DFT results

* Rh(hfac)(CO)$_2$(ads) → Rh(hfac)(CO)(ads) + CO(ads) on Rh(111) bearing 10.2 Si atoms per square nanometre, 1.57 nm² cell, hfac: hexafluoroacetylacetonate: optB88-vdW//rev-vdW-DF2 (remark: the same calculation in rev-vdW-DF2 missed its lab check on clean surfaces' barriers; the barrier may be too high, as the path starts above the reactants' lowest state; it binds differently on the clean surface) transition-state energy relative to that on the clean surface, both referenced to the gas phase 1.12 eV
* reaction Al(C2H5)3* → Al(C2H5)2* + C2H5* on Al-terminated θ-CuAl2(001) precovered with 2.2 Me-amd per nm², 1.83 nm² cell, Me-amd: N,N'-dimethylacetamidinate: optB88-vdW//rev-vdW-DF2 (remark: the same calculation in rev-vdW-DF2 missed its lab check on clean surfaces' barriers; the layer has a lower arrangement that the search missed; the barrier may be too high, as the path starts above the reactants' lowest state; the saddle has no imaginary mode on a rigid slab; the layer rearranges into a higher form than its reference, and a lower one may exist; the clean surface's cell may differ in width) transition-state energy relative to that on the clean surface, both referenced to the gas phase 0.25 eV
* reaction RuCp2* → Ru(Cp)* + (Cp)* on Al-terminated RuAl(100) precovered with 2.5 (Cp) per nm², periodic surface cell of 1.61 square nanometres: rev-vdW-DF2 (remark: this method missed its lab check on clean surfaces' barriers; only an estimate, as no saddle converged; the clean surface's value is doubtful) transition-state energy relative to that on the clean surface, both referenced to the gas phase 1.04 eV
* SiH$_2$I$_2$* → SiH$_2$I* + I* step on Si-terminated t-WSi$_2$(112) at a N(CH$_3$)$_2$ precoverage of 4.0 nm⁻², periodic surface cell of 1.24 square nanometres: r2SCAN+rVV10//rev-vdW-DF2 (remark: the same calculation in rev-vdW-DF2 missed its lab check on clean surfaces' barriers; the barrier may be too high, as the path starts above the reactants' lowest state; the saddle has no imaginary mode on a rigid slab; the layer rearranges into a higher form than its reference, and a lower one may exist; it binds differently on the clean surface) transition-state energy relative to that on the clean surface, both referenced to the gas phase 0.80 eV
* the reaction N2H4* → 2 NH2* on Ir(111) precovered with 1.9 (Cp) per nm², 1.61 nm² cell: r2SCAN+rVV10//rev-vdW-DF2 (remark: the same calculation in rev-vdW-DF2 missed its lab check on clean surfaces' barriers; the layer has a lower arrangement that the search missed; the clean surface's cell may differ in width) transition-state energy relative to that on the clean surface, both referenced to the gas phase 0.49 eV
* dissociation of adsorbed (CH₃)₂NNH₂ into CH₃N(CH₂)NH₂* and H* on Ru(0001) bearing 1.3 hexafluoroacetylacetonate per nm², 1.59 nm² cell, hfac: hexafluoroacetylacetonate: r2SCAN+rVV10//rev-vdW-DF2 (remark: the same calculation in rev-vdW-DF2 missed its lab check on clean surfaces' barriers; the clean surface's cell may differ in width) transition-state energy relative to that on the clean surface, both referenced to the gas phase -0.62 eV
* Si$_3$H$_8$(ads) → SiH$_3$SiH$_2$SiH$_2$(ads) + H(ads) on Si-terminated NbSi$_2$(10$\bar{1}$2), CH$_3$O-precovered at 7.8 nm⁻², periodic surface cell of 1.53 square nanometres: RPBE//rev-vdW-DF2 (remark: the barrier may be too high, as the path starts above the reactants' lowest state; the surface itself rearranges; the layer rearranges into a higher form than its reference, and a lower one may exist; it binds differently on the clean surface) transition-state energy relative to that on the clean surface, both referenced to the gas phase 3.10 eV
* reaction Ni(iPr-amd)2* → Ni(iPr-amd)* + iPr-amd* on Ni/Si-terminated NiSi(111) precovered with 1.3 N(CH3)2 per nm², 1.54 nm² cell, iPr-amd: N,N'-diisopropylacetamidinate: r2SCAN+rVV10//rev-vdW-DF2 (remark: the same calculation in rev-vdW-DF2 missed its lab check on clean surfaces' barriers; the surface itself rearranges; the layer rearranges into a higher form than its reference, and a lower one may exist; the clean surface was searched harder than the layer; DFT didn't follow the whole path; the clean surface's value is doubtful) transition-state energy relative to that on the clean surface, both referenced to the gas phase 0.42 eV
* the reaction SiH3N(CH3)2* → SiH2N(CH3)2* + H* on Si-terminated CoSi2(111) precovered with 3.6 N(CH3)2 per nm², 1.12 nm² cell: RPBE//rev-vdW-DF2 (remark: it binds differently on the clean surface; the clean surface's value is doubtful) transition-state energy relative to that on the clean surface, both referenced to the gas phase 0.99 eV
* reaction Ni(CH2CHCH2)2* → Ni(CH2CHCH2)(CH2CCH2)* + H* on Ni-terminated δ-Ni2Si(100) (axes b < a < c) precovered with 7.6 H per nm², periodic surface cell of 1.05 square nanometres: optB88-vdW//rev-vdW-DF2 (remark: the same calculation in rev-vdW-DF2 missed its lab check on clean surfaces' barriers; the layer rearranges into a higher form than its reference, and a lower one may exist; the barrier may be too low, as DFT didn't follow the whole path; it binds differently on the clean surface) transition-state energy relative to that on the clean surface, both referenced to the gas phase 0.55 eV
* surface reaction TiI₄* → TiI₃* + I* on aluminum-terminated Al₃Ti(110) precovered with 7.1 CH₃/nm², in-plane cell area 1.4 nm²: rev-vdW-DF2 (remark: this method missed its lab check on clean surfaces' barriers; the layer has a lower arrangement that the search missed; the layer rearranges into a lower form than its reference; the search may have missed a lower arrangement of the layer; the layer is metastable; it binds differently on the clean surface) transition-state energy relative to that on the clean surface, both referenced to the gas phase 3.98 eV
* the reaction TaBr* → Ta* + Br* on Si-terminated TaSi2(10-12) precovered with 3.9 Cl per nm², 1.53 nm² cell: RPBE//rev-vdW-DF2 (remark: only an estimate, as no saddle converged) transition-state energy relative to that on the clean surface, both referenced to the gas phase 0.73 eV
* the reaction AlCl3* → AlCl2* + Cl* on Al/Ni-terminated NiAl(110) precovered with 8.5 CO per nm², 0.94 nm² cell: optB88-vdW//rev-vdW-DF2 (remark: the same calculation in rev-vdW-DF2 missed its lab check on clean surfaces' barriers; the barrier may be too high, as the path starts above the reactants' lowest state; the saddle has no imaginary mode on a rigid slab; it binds differently on the clean surface) transition-state energy relative to that on the clean surface, both referenced to the gas phase 0.95 eV
* reaction ScCp2Cl* → ScCp2* + Cl* on Al/Sc-terminated Al3Sc(111) precovered with 6.9 CH3 per nm², periodic surface cell of 2.03 square nanometres: rev-vdW-DF2 (remark: this method missed its lab check on clean surfaces' barriers; it binds differently on the clean surface) transition-state energy relative to that on the clean surface, both referenced to the gas phase 1.44 eV
* splitting of surface-bound AlCl₃ into adsorbed AlCl₂ and one chlorine adatom on the aluminum-terminated (110) face of Al₃Ta precovered with 15.1 fluorine atoms per square nanometer, in-plane cell area 1.4 nm²: optB88-vdW//rev-vdW-DF2 (remark: the same calculation in rev-vdW-DF2 missed its lab check on clean surfaces' barriers; the surface itself rearranges; counts from the reactant's rearranged layer; the search may have missed a lower arrangement of the layer; may include a further rebuilding of the surface; it binds differently on the clean surface) transition-state energy relative to that on the clean surface, both referenced to the gas phase 0.28 eV
* MoOCl$_4$* → MoCl$_4$* + O* on Si-terminated Mo$_3$Si(110) with 8.9 Si/nm² preadsorbed, periodic surface cell of 1.35 square nanometres: rev-vdW-DF2 (remark: this method missed its lab check on clean surfaces' barriers; the surface itself rearranges; only an estimate, as no saddle converged; it binds differently on the clean surface) transition-state energy relative to that on the clean surface, both referenced to the gas phase 2.34 eV